Simulation summary

1. Pd4Cu5(1 0 0) (space group I4/mmm), slab thickness = 8.0 Å: WC mean density of states in a window of roughly ±0.2 eV centred on E_F 0.639 states/eV per atom
2. TaGa2Al(1 0 0) (space group I4/mmm), slab thickness = 15.2 Å: MS-B86bl mean density of states in a window of roughly ±0.2 eV centred on E_F 0.341 states/eV per atom
3. BaAgBi (space group P-6m2): DFT (r2SCAN) mean density of states in a window of roughly ±0.2 eV centred on E_F 0.047 states/eV per atom
4. Ru3Co2Ni (space group P3m1): DFT (r2SCAN) mean density of states in a window of roughly ±0.2 eV centred on E_F 0.747 states/eV per atom, electron spin polarization in an energy window around E_F -29.91 %, arithmetic mean of the Voigt and Reuss shear moduli 136.0 GPa, E_VRH 347.6 GPa, single-crystal elastic constant C11 484.2 GPa, single-crystal elastic constant C12 170.1 GPa